{"compound": "In4S5", "space_group": "#164", "method": "PBEsol", "net magnetic moment μ [μ_B/atom]": 0.00}
{"compound": "half-Heusler SnPtHf", "method": "r2SCAN", "net magnetic moment μ [μ_B/atom]": 0.00}
{"compound": "Ba6N2Se3", "space_group": "#167", "method": "HSE06", "net magnetic moment μ [μ_B/atom]": 0.00}
{"compound": "TcZr4", "space_group": "#87", "method": "r2SCAN", "net magnetic moment μ [μ_B/atom]": 0.00}